{"formula": "Cs3F2Cl", "sg": "P-3m1, #164", "case": "(11-20) slab, 11.0-Å-thick slab", "xc": "r2SCAN+D4", "ionization potential [eV]": 5.36}
{"formula": "Cu2HgSiSeTe3", "sg": "Cm", "case": "(010) surface, 12.8 Å film", "xc": "DFT (r2SCAN)", "remark": "doubtful: the cells may differ in a second way, such as a distortion that only some of them made, so their differences needn't come from the stated change", "ionization potential [eV]": 5.34}